ordered ScSi1.5Ge1.5 (space group C2/m)
functional: r2SCAN meta-GGA
average distance between Sc and its 10 nearest neighbours: 2.858 Å